r2SCAN+D4 predicts that Li2Ba2SbBi (P-6m2) has a CBM effective mass of 0.37 m_e.
LDA+U predicts that Zr₂Ni₂GaSb (I4̄2d, No. 122) (remark: doubtful: the gap is so narrow that the bands may be inverted) has a CBM effective mass of 0.26 m_e.
DFT (LDA) gives InGeS₃ (P3̄1m, No. 162) a CBM effective mass of 0.17 m_e.
PBEsol+D3 gives Sr₂CaSbCl₃ (P4/mmm, No. 123) a CBM effective mass of 0.40 m_e.